1. Na2Li3Hg2Bi5 (#156): r2SCAN+rVV10 volume 25.6 Å³ per atom